Calculated properties

When TiZnSi [Cmcm] is calculated with HSE06, the calculated band gap Eg is 0.00 eV.
We ran MACE-MPA-0 (machine-learned potential) on monoclinic AgSeO3 [P2_1/m] (+4.5% equibiaxial strain in (001)) and found that its mean atomic volume is 14.5 Å³/atom.
When CaPdAl6 [P4/mmm] (-1.6% biaxial strain in the (001) plane) is calculated with SG4 (remark: doubtful), the energy difference ΔE with respect to the unstrained lattice is 3.181 meV atom⁻¹.
When Sc2S2Te [R3m] is calculated with rVV10 (remark: without LO-TO splitting), the maximum zone-center phonon frequency (no LO-TO splitting) is 312 cm-1.
When L12 Pt3In (+2.4% strain applied along the [001] axis) is calculated with GGA-PBEsol (remark: without LO-TO splitting), the maximum zone-center phonon frequency (no LO-TO splitting) is 186 cm-1.
We ran GGA-PBEsol on CrB-type ScSi [Cmcm] (at 2.5 GPa) (remark: without LO-TO splitting) and found that its maximum zone-center phonon frequency (no LO-TO splitting) is 413 cm-1.
We ran PET-OMat-S (machine-learned potential) on hexagonal VNiSi [P6_3/mmc] and found that its bulk modulus is 194 GPa.
We ran PET-OMAD-S (machine-learned potential) on monoclinic Ga2AlP2As [Cm] and found that its mean atomic volume is 21.0 Å³/atom.